Q: What does DFT (r2SCAN) give for Ti₄RuSe₈ (titanium ruthenium selenide) [P3̄m1]?
A: The ρ_calc is 5.80 g/cm³, the energy above the convex hull of competing phases is 35 meV per atom, the cohesive energy is 4.64 eV atom⁻¹ and the total DOS at the Fermi energy is 0.50 per eV per atom.

Q: What does hybrid DFT (HSE06) give for mercury(II) chromate [Pnma]?
A: The theoretical band gap Eg is 3.2 eV.

Q: What does DFT (r2SCAN) give for the (101) surface of Tl₂Ba₃O₆ (thallium barium oxide) [I4/mmm]?
A: The surface energy σ is 0.6 J/m2.

Task: estimate the DFT (r2SCAN) result for Y₁₅Ge₃₂ (yttrium germanide) [P321].
Answer: atomic volume 22 Å^3/atom

Q: What does r2SCAN+rVV10 give for Li₂MgGeSe₄ [Pmn2₁]?
A: The ΔEf is -1.0 eV atom⁻¹.

Q: What does DFT (r2SCAN) give for Ag₂MgGeO₄ [P2/m]?
A: The ΔEf is -1.5 eV atom⁻¹.

Task: estimate the DFT (r2SCAN) result for iron palladium [C2/m].
Answer: ΔEf -0.1 eV atom⁻¹

Q: What does r2SCAN+rVV10 give for galena (PbS) [Fm-3m]?
A: The ΔEf is -0.7 eV atom⁻¹.
Experiment gives it a formation enthalpy of -0.5203 eV/atom (298 K).

Q: What does DFT (r2SCAN) give for Ni₄Si₃As [Pm]?
A: The ρ_calc is 6.57 g/cm³, the energy above the convex hull of competing phases is 56 meV per atom and the total DOS at the Fermi energy is 0.36 per eV per atom.

Q: What does DFT (r2SCAN) give for Sn₉Sb₆OSe₂ [P1]?
A: The atomic volume is 30 Å^3/atom.

Task: estimate the DFT (r2SCAN) result for calcium silicon nitride [I4̄2d].
Answer: modulus of rigidity 84 GPa and elastic modulus 212 GPa

Task: estimate the r2SCANh result for Ag₈Cu₈Al₁₆GeS₃₁ [Cm].
Answer: ΔEf -0.9 eV atom⁻¹

Q: What does PET-MAD, on structures that it relaxed and DFT didn't give for the (211) surface of La2C3 [I-43d] (remark: on the La side of (211), with the saddle 0.92 eV below the gas)?
A: The Ea(N₂(g) dissociative adsorption, MLIP//MLIP) is 0.00 eV.

Task: estimate the r2SCAN+rVV10 result for the (100) surface of NiSi3 [P21/m] (no spin).
Answer: vacuum work function 4.6 eV

Task: estimate the DFT-PBEsol result for Ca₃GaO (calcium gallium oxide) [Pm3̄m].
Answer: K0 56 GPa

Q: What does DFT (r2SCAN) give for the (110) surface of Heusler ScPd2Sn [Fm-3m]?
A: The surface energy σ is 1.2 J/m2.

Q: What does DFT (r2SCAN) give for the (210) surface of RhSnCl₅ (rhodium tin chloride) [P2₁2₁2₁]?
A: The surface energy σ is 0.0 J/m2.

Task: estimate the hybrid DFT (HSE06) result for MnClF [Pmmn].
Answer: theoretical band gap Eg 4.9 eV

Task: estimate the r2SCAN+U result for Ni₅O₆ (nickel oxide) [C2/m].
Answer: modulus of rigidity 90 GPa and elastic modulus 228 GPa

Q: What does DFT (r2SCAN) give for the (201) surface of Sr₃Ge₂ (strontium germanide) [P4/mbm]?
A: The vacuum work function is 2.9 eV.

Q: What does DFT (r2SCAN) give for La₄Sc₄AsSe₁₀Br [P1]?
A: The modulus of rigidity is 30 GPa and the elastic modulus is 78 GPa.

Q: What does r2SCANh give for Cu₅InSi₂Se₈ [C2]?
A: The theoretical band gap including spin-orbit coupling is 1.08 eV, the ρ_calc is 5.39 g/cm³ and the energy above the convex hull of competing phases is -1 meV per atom.

Task: estimate the DFT-PBEsol result for ScTa₃C₃ (scandium tantalum carbide) [I4₁32].
Answer: ρ_calc 11.81 g/cm³, energy above the convex hull of competing phases 37 meV per atom and total DOS at the Fermi energy 0.27 per eV per atom

Task: estimate the r2SCAN+rVV10 result for Mg₄CrZn₅Sn₆As₁₆ [P4̄].
Answer: ΔEf -0.2 eV atom⁻¹

Task: estimate the r2SCAN+rVV10 result for Ca2Th2AsSe3 [I4/mmm].
Answer: modulus of rigidity 44 GPa and elastic modulus 111 GPa

Q: What does DFT (r2SCAN) give for ZrTaVCo₃Sn₂Bi [Cm]?
A: The atomic volume is 18 Å^3/atom.

Task: estimate the r2SCAN+rVV10 result for Cu₂HgSnTe₃S [Cm].
Answer: K0 56 GPa

Task: estimate the SCAN result for Cs₂Cd₂O₃ (cesium cadmium oxide) [P2₁/c].
Answer: total magnetic moment per atom 0.0 μB per atom

Q: What does DFT (r2SCAN) give for the neutral O vacancy (V_O) in aluminum orthoarsenate [P2₁/c]?
A: The change in total supercell magnetisation on introducing a vacancy is 0.00 μ_B.

Q: What does r2SCAN+U give for Cr₃Sb₅O₁₆ [C2/c]?
A: The ρ_calc is 6.20 g/cm³ and the energy above the convex hull of competing phases is 12 meV per atom.

Q: What does DFT (r2SCAN) give for GdAg24InAl6F48 [P-1]?
A: The K0 is 65 GPa.

Task: estimate the DFT (r2SCAN) result for the (100) surface of Pr₂PdSn₆ intermetallic [Cmmm].
Answer: vacuum work function 4.0 eV